| compound | space group | system | theory | result | measured |
|---|---|---|---|---|---|
| monoclinic TaMoAs2Cl2 | No. 8 | under uniaxial strain of +2.4% in the [001] direction | DFT (LDA) | calculated E_gap 0.0 eV | - |
| orthorhombic CdMg3Se4 | No. 38 | - | DFT-PBEsol | calculated E_gap 1.8 eV | - |
| monoclinic Si5GeN8 | No. 6 | under uniaxial strain of -1.2% in the [010] direction | PET-MAD-S 1.6 (machine-learned potential) | average volume per atom 11 Å³/atom | - |
| tetragonal cadmium(II) iodide | No. 137 | - | rVV10 | incompressibility 17 GPa | CdI2 (CdI2 type, P-3m1): bulk modulus 18.04 GPa (298 K, isothermal, Hill average from single-crystal constants, Brillouin scattering) |
| trigonal HfZrSn2S8 | No. 156 | (0001) biaxial strain, ε∥ = +1.6%, ε⊥ = 0 | HSE06@PBE | calculated E_gap 1.9 eV | - |
| 4H-SiC | P63mc | at 9 GPa | AM05 | calculated direct gap Eg,dir 3.257 eV | SiC (cubic, F-43m) at ambient pressure: smallest direct gap 6.0 eV (300 K) |
| In2GaP2As | Imm2 | -0.75% biaxial strain in the (001) plane | DFT-PBE | lattice parameter along the a axis 4.117 Å; b-axis lattice constant 4.134 Å; c 17.84 Å; crystal density 4.772 g/cm3; nearest-neighbor distance averaged over all atoms 2.510 Å; shortest In–neighbor distance in the first coordination shell 2.562 Å | - |
| cubic NaBaNbBiO6 | No. 216 | under 12 GPa pressure | DFT-r2SCAN | density of states N(E) averaged over approximately EF ± 0.2 eV 0.158 states/eV per atom | - |